Computed values

DFT (PBEsol) run on S1 Sn2 Te1 (space group #166) finished: atomic volume = 27.1 Å³/atom